First-principles data

formula, symmetry, case, theory, surface energy [J/m2]
(11-20) KZn4P3 surface, R-3m, 4.0-Å-thick slab, r2SCAN meta-GGA, 0.5